Compound & Symmetry & Case & Method & Remark & Cell volume per atom [Å3/atom] \\
\hline
MnFe11Ir4 & Pm-3m & - & r²SCAN & - & 13 \\
Ta$_2$WAl & P4/mmm, no. 123 & - & SCAN & - & 16 \\
LuAg$_5$ & C2/m, no. 12 & - & HSE & - & 19 \\
PdCuSn$_6$ & P$\bar{1}$, no. 2 & - & HSE & - & 24 \\
Zr$_2$W$_2$N$_3$ & C2/m, no. 12 & +0.8% uniaxial strain parallel to [100] & GGA-PBEsol & - & 12 \\
AgCdAlTe$_3$ & Cm, no. 8 & (001) plane strained biaxially by -0.8% & GGA-PBEsol & - & 31 \\
YSc2GaC & P4/mmm & - & r²SCAN-L & - & 19 \\
YGe$_2$ & I4$_1$/amd, no. 141 & - & WC & - & 21 \\
Pb$_4$CdTe$_5$ & I4/mmm, no. 139 & - & GFN1-xTB (tight binding) & - & 30 \\
Ta3Mo2CN4 & P3m1 & - & r²SCAN+SOC & - & 11 \\
Ti3Pt2Cu2Al & Pmm2 & - & EAM (force field) & - & 15 \\
IrNi$_2$AgO$_6$ & R3, no. 146 & - & r²SCAN & doubtful & 11 \\